DFT results

| formula | space group | system | theory | result |
|---|---|---|---|---|
| Co6NbW | No. 187 | - | GGA-PBEsol | cell volume per atom 11.3 Å^3/atom |
| Co5Rh | No. 25 | same cell size and shape as Ru5Rh | r²SCAN | density of states N(E) averaged over approximately EF ± 0.4 eV 0.882 states/eV per atom; spin polarisation near the Fermi level -65.11 %; largest single-site spin moment (m_max) 2.191 μB |